Simulation summary

| crystal | symmetry | theory | remark | result | measured |
|---|---|---|---|---|---|
| TiCoS2 | P-31m | WC | doubtful: it includes the strain energy of another functional's geometry | formation energy -0.9 eV/atom | - |
| cubic SnSe<sub>2</sub> | Pa-3 | hybrid DFT (HSE06) | doubtful | calculated band gap 0.4 eV | SnSe2 (trigonal, P-3m1): band gap 0.97 eV |
| tetragonal In<sub>8</sub>Ta<sub>3</sub>Hf | I4/mmm | DFT (r2SCAN) | - | formation energy 0.0 eV/atom | - |
| rhombohedral Na<sub>2</sub>SiSeO<sub>6</sub> | R3 | evGW0@r2SCAN | - | calculated band gap 6.4 eV | - |